{"formula": "amorphous InGaZnO4 (cooled at 3 K/ps)", "case": "In atom (neighbours O at 2.02, 2.08, 2.29 and 2.53 Å; nearest metal Zn at 3.23 Å; 2.04 Å from the defect) with the most spin in its sphere at an O vacancy (charge +1; the missing O was bonded to 2 In and 1 Zn; nearest metals In at 2.0 Å, In at 2.1 Å, Zn at 2.1 Å, Ga at 2.9 Å and Zn at 3.4 Å)", "xc": "HSE06 on r2SCAN geometries", "remark": "not checked against measurements; a learned potential made the glass; this method's Ga and In couplings were 30 to 70% too small in two measured radicals; the isotropic part lacks core polarization; this form is never the stable one in HSE06", "isotropic hyperfine interaction with the indium-115 nucleus [MHz]": 3514, "weakest principal hyperfine coupling to the indium-115 nucleus [MHz]": 3447, "intermediate-magnitude principal value of the ¹¹⁵In hyperfine tensor [MHz]": 3449, "principal ¹¹⁵In hyperfine coupling constant of greatest magnitude [MHz]": 3647}